Calculated properties

HgCs2O2 (I4/mmm)
functional: DFT-HSE06
calculated energy gap: 3.4 eV